Simulation summary

We ran r2SCAN on Sr₄MgZn₃ (#139) and found that its average volume per atom is 30.9 Å³/atom.

When Ag₂PdAu₉ (#12) is calculated with PBEsol, the average volume per atom is 16.7 Å³/atom.

When Sn₂Ge₃Se₃Te₂ (#166) is calculated with r2SCAN, the average volume per atom is 25.9 Å³/atom.

We ran PBEsol on Ti₅Co₄Ag (#123) and found that its average volume per atom is 13.4 Å³/atom.

When TiW2Al6 (C222) (at 12 GPa) is calculated with SOGGA, the average volume per atom is 14.4 Å³/atom.

When Co₂Ag₂Cu₃ (#160) (at 9 gigapascals) is calculated with PBEsol, the average volume per atom is 12.1 Å³/atom.

We ran r2SCAN on LaZrP₂ (#166) and found that its average volume per atom is 22.4 Å³/atom.

When Ca₂HfTiO₆ (#87) ([100] axis strained uniaxially by +2.4%) is calculated with SevenNet-0 (machine-learned potential), the average volume per atom is 12.5 Å³/atom.

We ran HSE06 on Ge4Si7C (P3m1) and found that its average volume per atom is 19.3 Å³/atom.

When Ca₂Si₃O₈ (#12) is calculated with PBEsol, the average volume per atom is 10.4 Å³/atom.

We ran r2SCAN on ScWO₄ (#88) and found that its average volume per atom is 11.0 Å³/atom.

We ran r2SCAN on ScPt₆Ag (#123) and found that its average volume per atom is 15.7 Å³/atom.